First-principles data

Cd2SSe in P3m1, -1.5% biaxial strain in the (0001) plane by DFT (PBE) → lowest optical phonon at the zone centre (negative if imaginary) 34.29 cm⁻¹
ordered Mg₀.₅Zn₀.₅Cl₂ in C2/m, -0.8% isotropic strain within the (100) plane by PBE+D3(BJ) → lowest optical phonon at the zone centre (negative if imaginary) 90.77 cm⁻¹